First-principles data

amorphous In-Ga oxide (In:Ga = 1:5), Ga atom (bonded to 4 O; to 5 O without the defect; 2.13 Å from the defect) at an O vacancy (charge +2; the missing O was bonded to 3 Ga; nearest metals Ga at 2.1 Å, Ga at 2.3 Å, Ga at 2.7 Å, Ga at 2.7 Å and Ga at 3.8 Å); HSE06 on r2SCAN geometries (remark: such values missed their lab check; a learned potential made the glass); ⁷¹Ga C_Q: -19.9 MHz
amorphous multicomponent oxide with In, Ga and Zn cations in a mole ratio of 1:4:1, Ga atom (with a share of the trapped electrons; neighbours O at 1.89, 1.94 and 2.01 Å; nearest metal Ga at 2.56 Å; 1.5 Å from the defect) at an O vacancy holding one H (charge -1; as H on metal; the missing O was bonded to 3 Ga and 1 Zn; nearest metals Ga at 1.5 Å, Ga at 1.8 Å, Zn at 2.2 Å, Ga at 2.4 Å and Zn at 3.4 Å); LAK on r2SCAN geometries (remark: such values missed their lab check; a learned potential made the glass; it may ionize in a larger cell; metals trap two of the electrons, and in HSE06 such forms are almost never as stable as charge +1); ⁷¹Ga C_Q: 28.0 MHz; quadrupolar asymmetry parameter η_Q: 0.63